Formula; Symmetry; Functional; Shear modulus [GPa]; Modulus of elasticity in tension [GPa]
Zn7Ge(SH)16; C2; r²SCAN; 8; 20